Calculated properties

According to HSE06 ΔSCF on r2SCAN+rVV10 geometries, a surface Hf atom (bonded to H and 6 O; 2.1 Å below the adsorbate-free surface's top heavy atom) beside intact adsorbed AlHMe2 on hydroxylated monoclinic HfO₂(1̄11) surface (2.3 terminal OH/nm², 2.3 bridging OH/nm²) (adsorption density 0.76 nm⁻²) (remark: its lab check passed, but had no case like this; a bond of the surface opens; less sure for a transition metal in a compound) has a binding energy offset of the hafnium 4f7/2 photoemission peak from the substrate's own peak of 0.00 eV.